{"compound": "wurtzite-phase Zn0.67Mg0.33O (0001) layer between two grounded Al-terminated RuAl (001) contacts", "system": "8-cation-layer monodomain film, minority cations ordered in zigzag chains, sharp interfaces, CsCl-structure RuAl electrodes strained to the film lattice", "method": "PBEsol with a finer k-mesh on r²SCAN+rVV10 geometries", "remark": "the same calculation in r2SCAN+rVV10 missed its lab check; the electrode is strained by up to 5.9%; sensitive to the k-mesh; carriers spilled into the film in r2SCAN+rVV10, so barriers and fields reflect a pinned band edge, not the interface; includes any change in the interface's bonding", "n-type Schottky barrier for P away from the electrode relative to P toward it [eV]": 0.34}
{"compound": "WN(0001)/w-Al0.86Sc0.14N(0001)/WN(0001) junction in short circuit with W termination of both electrodes", "system": "8-cation-layer monodomain film, minority cations ordered in zigzag chains, sharp interfaces, NiAs-structure WN electrodes strained to the film lattice", "method": "TASK on r²SCAN+rVV10 geometries", "remark": "the same calculation in r2SCAN+rVV10 missed its lab check; includes any change in the interface's bonding", "n-type Schottky barrier for P away from the electrode relative to P toward it [eV]": -0.81}
{"compound": "MFM capacitor at V = 0 (film: Pca21 HfO2 (001), both electrodes: Mo (110))", "system": "8-cation-plane slab, molybdenum in the bcc structure strained in plane to fit the ferroelectric, abrupt interfaces, no domain walls, polarization taken relative to the cubic CaF2-type phase", "method": "TASK on r²SCAN+rVV10 geometries", "remark": "the same calculation in r2SCAN+rVV10 missed its lab check; includes any change in the interface's bonding", "n-type Schottky barrier for P away from the electrode relative to P toward it [eV]": -0.47}
{"compound": "MFM capacitor at V = 0 (film: Pca21 Hf0.5Zr0.5O2 (001), both electrodes: Mo (110))", "system": "8 cation planes thick, ordered alloy, bcc Mo strained to fit the film, abrupt single-domain model, polarization counted from cubic fluorite, with 1/2 O removed and 1/2 N added for each outermost cation at its top interface, at the top electrode", "method": "r²SCAN+rVV10", "remark": "this method missed its lab check; includes any change in the interface's bonding", "n-type Schottky barrier for P away from the electrode relative to P toward it [eV]": 0.04, "screening length λ_eff [angstrom]": 0.003}
{"compound": "MFM capacitor at V = 0 (film: Pca21 Hf0.5Zr0.5O2 (111), both electrodes: Ru (0001))", "system": "6 cation planes thick, ordered alloy, hcp Ru strained to fit the film, abrupt single-domain model, polarization counted from cubic fluorite, with Pt in place of the metal of the electrode's first plane at its top interface, at the top electrode", "method": "PBEsol on r²SCAN+rVV10 geometries", "remark": "the same calculation in r2SCAN+rVV10 missed its lab check; includes any change in the interface's bonding", "n-type Schottky barrier for P away from the electrode relative to P toward it [eV]": 0.21}
{"compound": "PbZr0.5Ti0.5O3(001) thin-film capacitor (polar tetragonal P4mm phase) with Ir-terminated IrAl(001) electrodes at zero bias (short circuit)", "system": "16 cation planes thick, ending in (Zr,Ti)O2 below and PbO above, ordered alloy, CsCl-type IrAl strained to fit the film, abrupt single-domain model, at the top electrode", "method": "r²SCAN+rVV10", "remark": "this method missed its lab check; the electrode is strained by up to 5.7%; sensitive to the k-mesh; carriers spilled into the film in r2SCAN+rVV10, so barriers and fields reflect a pinned band edge, not the interface; includes any change in the interface's bonding", "n-type Schottky barrier for P away from the electrode relative to P toward it [eV]": 0.06, "screening length λ_eff [angstrom]": 0.003}
{"compound": "a shorted capacitor of polar (Pca21) HfO2 (001) between IrAl(110) electrodes", "system": "8 cation planes thick, CsCl-type IrAl strained to fit the film, abrupt single-domain model, polarization counted from cubic fluorite", "method": "LDA on r²SCAN+rVV10 geometries", "remark": "the same calculation in r2SCAN+rVV10 missed its lab check; sensitive to the k-mesh; includes any change in the interface's bonding", "n-type Schottky barrier for P away from the electrode relative to P toward it [eV]": -0.27}
{"compound": "wurtzite Al0.67Sc0.33N(0001) capacitor with short-circuited Mo(110) electrodes", "system": "8 cation planes thick, ordered alloy with zigzag chains of the rarer cation, bcc Mo strained to fit the film, single domain, with 1/3 F added for each outermost cation at its top interface, at the bottom electrode", "method": "LDA on r²SCAN+rVV10 geometries", "remark": "the same calculation in r2SCAN+rVV10 missed its lab check; an interface reacted; includes any change in the interface's bonding", "n-type Schottky barrier for P away from the electrode relative to P toward it [eV]": -0.33}
{"compound": "MFM capacitor at V = 0 (film: Pca21 Hf0.5Zr0.5O2 (001), both electrodes: W (110))", "system": "8 cation planes thick, ordered alloy, bcc W strained to fit the film, abrupt single-domain model, polarization counted from cubic fluorite, with 1/2 O removed and 1/2 N added for each outermost cation at its top interface, at the top electrode", "method": "LDA on r²SCAN+rVV10 geometries", "remark": "the same calculation in r2SCAN+rVV10 missed its lab check; includes any change in the interface's bonding", "n-type Schottky barrier for P away from the electrode relative to P toward it [eV]": 0.28}
{"compound": "a shorted capacitor of polar (Pca21) Hf0.5Zr0.5O2 (001) between Ti-ended TiN(111) electrodes", "system": "8 cation planes thick, ordered alloy, rock-salt TiN strained to fit the film, abrupt single-domain model, polarization counted from cubic fluorite, with 1/2 N added for each outermost cation at its top interface, at the top electrode", "method": "PBEsol with a finer k-mesh on r²SCAN+rVV10 geometries", "remark": "the same calculation in r2SCAN+rVV10 missed its lab check; a band edge is near the Fermi level in r2SCAN+rVV10, so carriers may spill into the film; electrons in the film probably pin an interface's barrier; includes any change in the interface's bonding", "n-type Schottky barrier for P away from the electrode relative to P toward it [eV]": 0.80}
{"compound": "a shorted capacitor of polar (Pca21) Hf0.5Zr0.5O2 (111) between Pt(111) electrodes", "system": "6 cation planes thick, ordered alloy, fcc Pt strained to fit the film, abrupt single-domain model, polarization counted from cubic fluorite, with Y in place of all the outermost cations and 1/2 O removed for each outermost cation at its top interface, at the top electrode", "method": "PBEsol on r²SCAN+rVV10 geometries", "remark": "the same calculation in r2SCAN+rVV10 missed its lab check; an electrode reconstructed; includes any change in the interface's bonding", "n-type Schottky barrier for P away from the electrode relative to P toward it [eV]": 0.62}
{"compound": "shorted metal-ferroelectric-metal structure of Pca2_1 HfO2(001) with Ti-terminated TiN(111) as top and bottom electrodes", "system": "8 cation planes thick, rock-salt TiN strained to fit the film, abrupt single-domain model, polarization counted from cubic fluorite, with 1/2 O removed and 1/2 N added for each outermost cation at its top interface, at the bottom electrode", "method": "r²SCAN+rVV10", "remark": "this method missed its lab check; a band edge is near the Fermi level in r2SCAN+rVV10, so carriers may spill into the film; electrons in the film probably pin an interface's barrier; includes any change in the interface's bonding", "n-type Schottky barrier for P away from the electrode relative to P toward it [eV]": -0.24}
{"compound": "wurtzite-phase Al0.67Sc0.33N (0001) layer between two grounded Ti-terminated TiN (111) contacts", "system": "8 cation planes thick, ordered alloy with zigzag chains of the rarer cation, rock-salt TiN strained to fit the film, single domain, with Mg in place of all the outermost cations at its top interface, at the top electrode", "method": "RPBE on r²SCAN+rVV10 geometries", "remark": "the same calculation in r2SCAN+rVV10 missed its lab check; the electrode is strained by up to 5.6%; an interface reacted; includes any change in the interface's bonding", "n-type Schottky barrier for P away from the electrode relative to P toward it [eV]": 0.39}
{"compound": "wurtzite Al0.67Sc0.33N(0001) capacitor with short-circuited Pt(111) electrodes", "system": "8 cation planes thick, ordered alloy with zigzag chains of the rarer cation, fcc Pt strained to fit the film, single domain, with 1/3 F added for each outermost cation at its top interface, at the bottom electrode", "method": "r²SCAN+rVV10", "remark": "this method missed its lab check; an interface reacted; includes any change in the interface's bonding", "n-type Schottky barrier for P away from the electrode relative to P toward it [eV]": -0.46, "screening length λ_eff [angstrom]": -0.020}
{"compound": "shorted metal-ferroelectric-metal structure of Pca2_1 HfO2(001) with Ta-terminated TaN(111) as top and bottom electrodes", "system": "8 cation layers, rock-salt TaN strained to match the film, abrupt interfaces, single domain, polarization referenced to cubic fluorite", "method": "PBEsol with a finer k-mesh on r²SCAN+rVV10 geometries", "remark": "the same calculation in r2SCAN+rVV10 missed its lab check; an electrode reconstructed; includes any change in the interface's bonding", "n-type Schottky barrier for P away from the electrode relative to P toward it [eV]": -0.80}
{"compound": "a shorted capacitor of polar (Pca21) ZrO2 (001) between Zr-ended ZrN(111) electrodes", "system": "8 cation planes thick, rock-salt ZrN strained to fit the film, abrupt single-domain model, polarization counted from cubic fluorite", "method": "PBEsol on r²SCAN+rVV10 geometries", "remark": "the same calculation in r2SCAN+rVV10 missed its lab check; the electrode is strained by up to 6.2%; a band edge is near the Fermi level in r2SCAN+rVV10, so carriers may spill into the film; electrons in the film probably pin an interface's barrier; includes any change in the interface's bonding", "n-type Schottky barrier for P away from the electrode relative to P toward it [eV]": 0.49}